Simulation summary

Co3SeS5 [#4]
functional: DFT (r2SCAN)
E_form: -0.41 eV atom⁻¹

C49 TiSi2 (131) surface
functional: DFT (r2SCAN)
remark: on (131), next to Si and Ti
E_FS(H2 dissociation, adjacent fragments, r²SCAN): -0.64 eV

ordered Rb0.5Na0.5CaI3 [#148]
functional: r2SCAN+rVV10
V/N: 42.4 Å3/atom

MgRb2Br2Cl2 [#139]
functional: hybrid DFT (HSE06)
computed energy band gap: 5.25 eV

AlInMgS4 (100) surface [#62]
functional: r2SCAN+rVV10
surface energy σ: 0.59 J/m²

CoMnSc [#99]
functional: DFT (r2SCAN)
remark: the magnetic order is undecided
maximum local magnetic moment: 3.96 Bohr magnetons
magnetization: 0.00 T
absolute value of the spin polarization at E_F: 0.00 %
FM stabilisation energy against the most favourable competing order: -87 meV per magnetic atom

V2AgTlO7 [#5]
functional: hybrid DFT (HSE06)
magnetic moment per atom: 0.00 μ_B/atom

TaLiO3 [#52]
functional: a learned potential, on slabs that it relaxed and DFT didn't
area-weighted surface energy of the Wulff shape (MLIP-relaxed slabs, no DFT relaxation): 1.03 J/m²
area fraction of the dominant facet family in the Wulff shape (MLIP-relaxed slabs, no DFT relaxation): 56 %
flatness of the equilibrium crystal shape from slabs relaxed with a machine-learning potential rather than DFT: 1.04
elongation of the equilibrium crystal shape from slabs relaxed with a machine-learned potential rather than DFT: 1.15
sphericity Ψ of the Wulff construction from slabs optimized with a machine-learned interatomic potential and not with DFT: 0.92